Calculated properties

| Formula | Symmetry | System | Functional | Remark | Smallest-magnitude principal value of A(¹⁸³W) [MHz] | Tungsten-183 principal hyperfine parameter (middle by magnitude) [MHz] | ¹⁸³W hyperfine coupling Azz (principal component with the largest absolute value) [MHz] |
|---|---|---|---|---|---|---|---|
| monoclinic HfO2 | P2_1/c, monoclinic | Ba substituting for Hf complexed with W substituting for Hf (Ba_Hf–W_Hf), charge -2, spin 1, about C1 symmetry, nucleus: W with 7 O at 1.94 to 2.27 Å, part of the defect and with the most spin | HSE | transition-metal guests' couplings missed their lab check; much of the isotropic part may be the PAW potential's error; the PAW potential made test molecules' isotropic parts too large; the orbital term is left out, and may be large; the isotropic part lacks core polarization; in a test radical the isotropic part was over 25% off the all-electron value | -156 | -174 | -192 |
| GaP | - | W substituting for Ga (W_Ga), charge +1, spin 1, about Td symmetry, nucleus: W with 4 P at 2.36 Å, part of the defect and with the most spin | HSE | transition-metal guests' couplings missed their lab check; much of the isotropic part may be the PAW potential's error; the PAW potential made test molecules' isotropic parts too large; the orbital term is left out, and may be large; the isotropic part lacks core polarization; in a test radical the isotropic part was over 25% off the all-electron value | -55.5 | -55.5 | -55.5 |